Computed values

Within r2SCAN+rVV10, Ru2HfSc (P4/mmm) is found to have a density of states within about 0.2 eV of the Fermi energy of 0.425 states/eV per atom and an average Fermi velocity of 6.449 10⁵ m/s.
CsCl-type TiCo was studied in DFT (PBEsol), where its density of states within about 0.2 eV of the Fermi energy equals 1.067 states/eV per atom, its average Fermi velocity equals 3.231 10⁵ m/s and its maximum local spin moment equals 0.812 μB.
Within r2SCAN meta-GGA, CoMo (P4/mmm) (remark: doubtful) is found to have a density of states within about 0.2 eV of the Fermi energy of 0.553 states/eV per atom.
Within DFT (PBEsol), NdS (Fm-3m) (+2.4% uniaxial strain along [001]) is found to have a density of states within about 0.2 eV of the Fermi energy of 1.746 states/eV per atom, an average Fermi velocity of 1.481 10⁵ m/s, a spin polarization P close to the Fermi level of 85.88 % and a maximum local spin moment of 3.724 μB.
Within DFT (PBE), In3Ag7 (P3m1) (+1.6% uniaxial strain along [0001]) is found to have a density of states within about 0.2 eV of the Fermi energy of 0.341 states/eV per atom.
Within DFT (PBEsol), Ti2Ag (I4/mmm) (remark: doubtful: the average over energy may be far from the value at the Fermi level itself, and can even change the other way) is found to have a density of states within about 0.2 eV of the Fermi energy of 0.767 states/eV per atom.
MnReYbSb2 (P3m1) (at 4 GPa) was studied in DFT (PBE) (remark: 4f moments left out), where its density of states within about 0.2 eV of the Fermi energy equals 0.418 states/eV per atom, its spin polarization P close to the Fermi level equals 48.00 % and its maximum local spin moment equals 2.394 μB.
SnCd2SeTe2 (P3m1) was studied in rev-vdW-DF2, where its density of states within about 0.2 eV of the Fermi energy equals 0.142 states/eV per atom.